## zinc-blende AlP [F-43m]
r²SCAN results
VRH shear modulus G: 52.02 GPa
polycrystalline Young's modulus (Hill): 131.1 GPa
single-crystal elastic constant C11: 137.9 GPa
single-crystal elastic constant C12: 67.39 GPa
single-crystal elastic constant C44: 67.48 GPa

## Ti$_2$AgIn [#99], +1% axial strain in the [100] direction
LDA results
remark: without LO-TO splitting
highest Γ-point phonon frequency: 271 cm^-1

## Sr$_2$PbHfO$_6$ [#225]
r²SCAN results
remark: doubtful
directional harmonic mean hole mass ⟨1/m$_h$*⟩⁻¹: 1.261 m₀

## CoNiGe [#156], constrained to the PdNiGe lattice
GGA-PBE results
DOS within ~0.2 eV of E$_F$: 0.912 states/eV per atom
spin polarization P close to the Fermi level: -38.39 %
maximum atom-resolved spin moment: 1.279 μ_B
ħω_p (directional average): 4.005 eV
in-plane Drude plasma frequency: 4.231 eV
bare c-axis plasma frequency ω$_p$,c: 3.510 eV

## Ag$_3$SbO$_3$ [#161]
HSE06@PBE results
calculated E$_{gap}$: 2.9 eV

## Ga2CCl2 [P-3m1]
r2SCAN+rVV10 results
remark: without LO-TO splitting
highest Γ-point phonon frequency: 546 cm^-1

## CoNi2Cu2 [R3m], at 5 GPa
GGA-PBEsol results
a-axis lattice constant: 2.448 angstrom
length of lattice vector c: 30.25 angstrom
crystallographic density D$_x$: 9.627 g cm⁻³
average nearest-neighbour interatomic distance: 2.430 angstrom
d$_{min}$(Co–first shell): 2.403 angstrom
maximum distance from Co to its first-shell neighbors: 2.496 angstrom

## CsRbClI [#99]
optB88-vdW results
electron band mass: 0.38 m₀